DFT results

compound & system & functional & remark & initial-state In 1s binding-energy shift (relative to its element's mean in the defect-free film) [eV] & initial-state In 1s binding-energy shift (relative to the same atom without the defect) [eV] \\
\hline
amorphous multicomponent oxide with In, Ga and Zn cations in a mole ratio of 3:2:1 & In atom (bonded to 4 O; to 5 O without the defect; 2.41 Å from the defect) at an O vacancy with one H 2.0 Å away (charge -1; as H on metal; the missing O was bonded to 3 In and 1 Ga; the metals nearest to the vacant site are Ga at 1.8 Å, In at 1.8 Å, In at 2.2 Å, In at 2.4 Å and Ga at 3.8 Å) & r2SCAN & not checked against measurements; a learned potential made the glass; it may ionize in a larger cell; metals trap two of the electrons, and in HSE06 such forms are almost never as stable as charge +1; without the cell's charged background, about 0.2 eV higher per unit of positive charge; with the core hole its sign may differ & 0.41 & 0.07 \\
amorphous multicomponent oxide with In, Ga and Zn cations in a mole ratio of 2:1:2 & In atom (bonded to 5 O; 3.93 Å from the defect) at an O vacancy with one H 2.1 Å away (charge -1; as H on metal; the missing O was bonded to 3 In and 1 Zn; the metals nearest to the vacant site are Zn at 1.7 Å, In at 1.7 Å, In at 2.1 Å, In at 2.6 Å and Zn at 3.6 Å) & r2SCAN & not checked against measurements; a learned potential made the glass; it may ionize in a larger cell; metals trap two of the electrons, and in HSE06 such forms are almost never as stable as charge +1; without the cell's charged background, about 0.2 eV higher per unit of positive charge; with the core hole its sign may differ & -0.26 & -0.28 \\
indium gallium oxide (amorphous, 2 In per 1 Ga) & In atom (neighbours O at 2.14, 2.14, 2.19, 2.20 and 2.39 Å; H at 1.78 Å; nearest metal In at 2.97 Å; 1.78 Å from the defect) at interstitial H (charge -1; as H on metal; nearest metals In at 1.8 Å, In at 1.9 Å, In at 2.9 Å, In at 3.0 Å and Ga at 3.7 Å) & r2SCAN & not checked against measurements; a learned potential made the glass; usually not the lowest form at this charge; without the cell's charged background, about 0.2 eV higher per unit of positive charge; with the core hole its sign may differ & -0.21 & -0.50 \\
amorphous multicomponent oxide with In, Ga and Zn cations in a mole ratio of 1:1:4 & In atom (bonded to 5 O; 3.36 Å from the defect) at an O vacancy with one H 4.2 Å away (charge -1; as H on metal; the missing O was bonded to 1 In and 3 Zn; the metals nearest to the vacant site are Ga at 1.5 Å, In at 1.8 Å, Zn at 2.5 Å, Zn at 2.6 Å and Zn at 3.3 Å) & r2SCAN & not checked against measurements; a learned potential made the glass; metals trap two of the electrons, and in HSE06 such forms are almost never as stable as charge +1; without the cell's charged background, about 0.2 eV higher per unit of positive charge; with the core hole its sign may differ & 0.39 & 0.11 \\
indium zinc oxide (amorphous, 1 In per 1 Zn) & In atom (bonded to 5 O; 2.62 Å from the defect) at interstitial H (charge -1; as a hydroxyl; nearest metals In at 2.6 Å, In at 2.7 Å, In at 3.2 Å, In at 3.2 Å and In at 3.4 Å) & r2SCAN & not checked against measurements; a learned potential made the glass; it may ionize in a larger cell; metals trap two of the electrons, and in HSE06 such forms are almost never as stable as charge +1; without the cell's charged background, about 0.2 eV higher per unit of positive charge; with the core hole its sign may differ & -0.10 & -0.04 \\
amorphous In-Zn oxide (In:Zn = 5:1) & In atom (bonded to 5 O; 3.42 Å from the defect) at an O vacancy (charge +2; the missing O was bonded to 3 In and 1 Zn; nearest metals In at 2.2 Å, In at 2.3 Å, Zn at 2.7 Å, In at 2.7 Å and In at 3.4 Å) & r2SCAN & not checked against measurements; a learned potential made the glass; without the cell's charged background, about 0.2 eV higher per unit of positive charge; with the core hole its sign may differ & 0.33 & 0.21 \\
amorphous In-Ga oxide (In:Ga = 1:2) & In atom (bonded to 5 O and 1 H; to 5 O without the defect; 2.05 Å from the defect) at an O vacancy holding one H (charge +1; as H on metal; the missing O was bonded to 1 In and 2 Ga; nearest metals Ga at 1.8 Å, Ga at 1.9 Å, In at 2.1 Å, Ga at 3.0 Å and Ga at 3.3 Å) & r2SCAN & not checked against measurements; a learned potential made the glass; without the cell's charged background, about 0.2 eV higher per unit of positive charge; with the core hole its sign may differ & 0.81 & 0.53 \\
indium zinc oxide (amorphous, 2 In per 1 Zn) & In atom (bonded to 6 O; 2.69 Å from the defect) at interstitial H (charge -1; as a hydroxyl; nearest metals In at 2.4 Å, In at 2.7 Å, In at 2.7 Å, In at 2.8 Å and Zn at 2.8 Å) & r2SCAN & not checked against measurements; a learned potential made the glass; the structure isn't a minimum in HSE06; it may ionize in a larger cell; metals trap two of the electrons, and in HSE06 such forms are almost never as stable as charge +1; without the cell's charged background, about 0.2 eV higher per unit of positive charge; with the core hole its sign may differ & 0.31 & 0.11 \\
amorphous In-Ga-Zn oxide (In:Ga:Zn = 4:1:1) & In atom (with a share of the trapped electrons; neighbours O at 2.06, 2.21, 2.25 and 2.29 Å; nearest metal In at 2.87 Å; 1.88 Å from the defect) at an O vacancy (charge 0; the missing O was bonded to 3 In and 1 Zn; nearest metals In at 1.9 Å, In at 2.2 Å, Zn at 2.5 Å, In at 2.6 Å and Ga at 3.2 Å) & r2SCAN & not checked against measurements; a learned potential made the glass; with the core hole its sign may differ & 0.04 & 0.49 \\
a-In2O3 & In atom (bonded to 6 O; 3.76 Å from the defect) at an O vacancy holding two H (charge +2; as one H on metal and a hydroxyl; the missing O was bonded to 4 In; nearest metals In at 2.1 Å, In at 2.1 Å, In at 2.4 Å, In at 2.6 Å and In at 3.5 Å) & r2SCAN & not checked against measurements; a learned potential made the glass; without the cell's charged background, about 0.2 eV higher per unit of positive charge; with the core hole its sign may differ & 0.21 & 0.14 \\
amorphous In-Ga-Zn oxide (In:Ga:Zn = 2:1:3) & In atom (bonded to 6 O; 3.95 Å from the defect) at interstitial H (charge -1; as a hydroxyl; nearest metals Zn at 2.6 Å, Zn at 2.6 Å, In at 2.6 Å, In at 2.8 Å and In at 2.8 Å) & r2SCAN & not checked against measurements; a learned potential made the glass; it may ionize in a larger cell; metals trap two of the electrons, and in HSE06 such forms are almost never as stable as charge +1; includes a lasting rearrangement of the glass; without the cell's charged background, about 0.2 eV higher per unit of positive charge; with the core hole its sign may differ & -0.25 & 0.10 \\
a-InGaZnO4 & In atom (bonded to 4 O; 3.89 Å from the defect) at an O vacancy holding one H (charge -1; as H on metal; the missing O was bonded to 3 In and 1 Zn; nearest metals In at 1.7 Å, Zn at 1.7 Å, In at 2.1 Å, In at 2.5 Å and Ga at 3.6 Å) & r2SCAN & not checked against measurements; a learned potential made the glass; it may ionize in a larger cell; metals trap two of the electrons, and in HSE06 such forms are almost never as stable as charge +1; without the cell's charged background, about 0.2 eV higher per unit of positive charge; with the core hole its sign may differ & -0.08 & 0.04 \\
amorphous multicomponent oxide with In, Ga and Zn cations in a mole ratio of 10:1:1 & In atom (bonded to 5 O; 3.52 Å from the defect) at an O vacancy holding one H (charge -1; as H on metal; the missing O was bonded to 2 In and 1 Ga; nearest metals In at 1.6 Å, In at 2.1 Å, Ga at 2.4 Å, Zn at 3.6 Å and In at 3.9 Å) & r2SCAN & not checked against measurements; a learned potential made the glass; it may ionize in a larger cell; metals trap two of the electrons, and in HSE06 such forms are almost never as stable as charge +1; without the cell's charged background, about 0.2 eV higher per unit of positive charge; with the core hole its sign may differ & 0.19 & 0.00 \\
amorphous multicomponent oxide with In, Ga and Zn cations in a mole ratio of 5:1:3 & In atom (bonded to 5 O; to 4 O without the defect; 3.76 Å from the defect) at an O vacancy holding one H (charge -1; as H on metal; the missing O was bonded to 4 In; nearest metals In at 1.8 Å, In at 1.9 Å, In at 2.1 Å, In at 2.8 Å and Ga at 3.7 Å) & r2SCAN & not checked against measurements; a learned potential made the glass; it may ionize in a larger cell; metals trap two of the electrons, and in HSE06 such forms are almost never as stable as charge +1; without the cell's charged background, about 0.2 eV higher per unit of positive charge; with the core hole its sign may differ & -0.05 & -0.14 \\
amorphous In-Ga-Zn oxide (In:Ga:Zn = 2:3:1) & In atom (bonded to 5 O; 3.21 Å from the defect) at interstitial H (charge -1; as a hydroxyl; nearest metals Ga at 2.3 Å, Ga at 2.3 Å, Ga at 2.7 Å, In at 2.8 Å and In at 2.9 Å) & r2SCAN & not checked against measurements; a learned potential made the glass; metals trap two of the electrons, and in HSE06 such forms are almost never as stable as charge +1; without the cell's charged background, about 0.2 eV higher per unit of positive charge; with the core hole its sign may differ & 0.31 & 0.12 \\
indium zinc oxide (amorphous, 1 In per 2 Zn) & In atom (bonded to 5 O; to 6 O without the defect; 2.38 Å from the defect) at an O vacancy (charge 0; the missing O was bonded to 3 In and 2 Zn; nearest metals Zn at 1.6 Å, In at 1.9 Å, In at 2.4 Å, Zn at 2.4 Å and In at 2.7 Å) & r2SCAN & not checked against measurements; a learned potential made the glass; includes a lasting rearrangement of the glass; with the core hole its sign may differ & 0.15 & 0.24 \\